Computed values

gas-phase ligand exchange Ru(CH2CHCH2)2(cod) + SiH3N(CH3)2 → Ru(CH2CHCH2)(N(CH3)2)(cod) + SiH3CH2CHCH2, cod: 1,5-cyclooctadiene by ωB97M-V//ωB97X-D3(BJ) (remark: not checked against measurements) -> heat of reaction ΔH at 298 K 145.0 kJ/mol, Gibbs free energy of reaction at 100 °C and 1 bar 136.3 kJ/mol, Gibbs free energy of reaction at 200 °C and 1 bar 134.3 kJ/mol, Gibbs free energy of reaction at 300 °C and 1 bar 132.4 kJ/mol, Gibbs free energy of reaction at 400 °C and 1 bar 130.4 kJ/mol